- gallium nitride, Ir_Ga, charge +1, spin 1/2, about Cs symmetry, nucleus: Ga with 4 N at 1.94 to 1.98 Å, 3.26 Å from the atom with the most spin, mean of 2 alike: HSE (remark: the isotropic part lacks core polarization) principal value of A(⁶⁹Ga) closest to zero 32.4 MHz, middle principal value of A(⁶⁹Ga) by magnitude 33.0 MHz, largest-magnitude principal value of the ⁶⁹Ga hyperfine tensor 40.7 MHz